First-principles data

r²SCAN+SOC predicts that RhSiTe3 in R-3 has a hole-band spin splitting of 0.00 meV, a valence-band spin-splitting coefficient α of 0.00 eV Å, a spin splitting ΔCB of 0.00 meV and a spin-splitting coefficient αCB of 0.00 eV Å.
r²SCAN+SOC gives Bi2AlS4Br in C2/m a hole-band spin splitting of 0.00 meV, a valence-band spin-splitting coefficient α of 0.00 eV Å, a spin splitting ΔCB of 0.00 meV and a spin-splitting coefficient αCB of 0.00 eV Å.
r²SCAN+SOC gives cesium hexabromotantalate(V) (CsTaBr6) in F-43m a hole-band spin splitting of 0.00 meV and a spin splitting ΔCB of 0.00 meV.
r²SCAN+SOC gives Rb2LiGaAs2 in Ibam a hole-band spin splitting of 0.00 meV, a valence-band spin-splitting coefficient α of 0.00 eV Å, a spin splitting ΔCB of 0.00 meV and a spin-splitting coefficient αCB of 0.00 eV Å.
r²SCAN+SOC gives C17H17ClO4 in P-1 a hole-band spin splitting of 0.00 meV, a valence-band spin-splitting coefficient α of 0.00 eV Å, a spin splitting ΔCB of 0.00 meV and a spin-splitting coefficient αCB of 0.00 eV Å.
r²SCAN+SOC gives Sr3PdSi2 in P21/c a hole-band spin splitting of 0.00 meV, a valence-band spin-splitting coefficient α of 0.00 eV Å, a spin splitting ΔCB of 0.00 meV and a spin-splitting coefficient αCB of 0.00 eV Å.
r²SCAN+SOC predicts that Ca3SiH2 in Cmcm has a hole-band spin splitting of 0.00 meV, a valence-band spin-splitting coefficient α of 0.00 eV Å, a spin splitting ΔCB of 0.00 meV and a spin-splitting coefficient αCB of 0.00 eV Å.
r²SCAN+SOC predicts that Rb3AgO3 in P-1 has a hole-band spin splitting of 0.00 meV, a valence-band spin-splitting coefficient α of 0.00 eV Å, a spin splitting ΔCB of 0.00 meV and a spin-splitting coefficient αCB of 0.00 eV Å.
r²SCAN+SOC gives Sr4ZrTi3O12 in Pmmm a hole-band spin splitting of 0.00 meV, a valence-band spin-splitting coefficient α of 0.00 eV Å, a spin splitting ΔCB of 0.00 meV and a spin-splitting coefficient αCB of 0.00 eV Å.
r²SCAN+SOC gives SnSb6Te10 in R-3m a hole-band spin splitting of 0.00 meV, a valence-band spin-splitting coefficient α of 0.00 eV Å, a spin splitting ΔCB of 0.00 meV and a spin-splitting coefficient αCB of 0.00 eV Å.
r²SCAN+SOC gives BaBi2O6 in P-31m a hole-band spin splitting of 0.00 meV, a valence-band spin-splitting coefficient α of 0.00 eV Å, a spin splitting ΔCB of 0.00 meV and a spin-splitting coefficient αCB of 0.00 eV Å.
r²SCAN+SOC predicts that Na2CeAg2S4 in C2/m has a hole-band spin splitting of 0.00 meV, a valence-band spin-splitting coefficient α of 0.00 eV Å, a spin splitting ΔCB of 0.00 meV and a spin-splitting coefficient αCB of 0.00 eV Å.
r²SCAN+SOC predicts that Ag5VS4Br2 in Amm2 has a hole-band spin splitting of 0.00 meV, a valence-band spin-splitting coefficient α of 0.10 eV Å and a spin splitting ΔCB of 0.00 meV.
r²SCAN+SOC predicts that LiBi2TaS6 in R3 has a hole-band spin splitting of 33 meV and a spin splitting ΔCB of 290 meV.
r²SCAN+SOC gives sodium lanthanum tungstate (NaLaW2O8) in I-4 a hole-band spin splitting of 0.00 meV and a spin splitting ΔCB of 0.00 meV.
r²SCAN+SOC predicts that Ca2In2O5 in Ima2 has a hole-band spin splitting of 0.00 meV and a spin splitting ΔCB of 0.00 meV.